Simulation summary

LaRhSbO [P4/nmm]
functional: isotropic Eliashberg theory in PBEsol
superconducting temperature by isotropic Eliashberg theory: 0.0 K

NbBeSi [P-6m2]
functional: isotropic Eliashberg theory in PBEsol
superconducting temperature by isotropic Eliashberg theory: 0.4 K